DFT results

formula	space group	system	method	result
WB2	R-3m	-	PBEsol	density of states within about 0.2 eV of the Fermi level 0.123 states/eV per atom; shear modulus (Hill average) 249.0 GPa; Young's modulus (Hill average) 595.0 GPa; elastic constant C11 570.8 GPa; elastic constant C12 189.3 GPa; elastic constant C13 129.1 GPa
TiRuCu4	F-43m	-	HSE06	density of states within about 0.2 eV of the Fermi level 0.665 states/eV per atom
TiMo5Ir2	P-4m2, no. 115	-	r2SCAN	density of states within about 0.2 eV of the Fermi level 0.930 states/eV per atom
RhCu2Al3	P4/mmm, no. 123	-	M06-SX	density of states within about 0.2 eV of the Fermi level 0.228 states/eV per atom
full-Heusler LuPd2Sn	-	+1.5% shear strain between [001] and [110]	vdW-DF-cx	density of states within about 0.2 eV of the Fermi level 0.441 states/eV per atom; mean Fermi velocity 5.752 10⁵ m/s; energy relative to the unstrained cell 0.662 meV/atom; shear stress 0.812 GPa
Al5Ga	Cmmm, no. 65	-	MS2	density of states within about 0.2 eV of the Fermi level 0.406 states/eV per atom
Zr2CuAl2	P4/mbm, no. 127	-	N12	density of states within about 0.2 eV of the Fermi level 0.505 states/eV per atom
Ge4C	R3m, no. 160	+2% biaxial strain in the (0001) plane	LDA	density of states within about 0.2 eV of the Fermi level 0.095 states/eV per atom